At the PBE0-D3(BJ)//ωB97X-D3(BJ) level, the gas-phase dissociative ionization e⁻ + SiH2(NMe2)2 → SiH(NMe2)2⁺ + H + 2 e⁻ (remark: not checked against measurements) shows a thermochemical threshold at 0 K of 9.22 eV.
At the HSE06 level, interstitial Cl in amorphous In2O3 (at a site where it rests at charge -1 as a chloride ion, with Cl bonded to In at 2.67 Å, In at 2.84 Å, In at 2.87 Å, In at 2.88 Å, Fermi level at the conduction band minimum, against ½Cl2) (remark: a learned potential made the glass; not checked against measurements; one site in one model) shows an energy of formation for charge state -1 of -0.33 eV.
At the B2GP-PLYP-D3(BJ)//ωB97X-D3(BJ) level, gaseous WHCl3 (name: trichlorohydridotungsten) (remark: the singlet is spin-contaminated, so the true gap is probably about twice this) shows an electronic energy difference (singlet minus triplet) of 0.35 eV.
At the optB88-vdW//rev-vdW-DF2 level, the reaction CHNH* → CH* + NH* on Mo(111) (remark: the same calculation in rev-vdW-DF2 missed its lab check) shows an activation energy (Ea) relative to the adsorbed reactant state of 0.39 eV.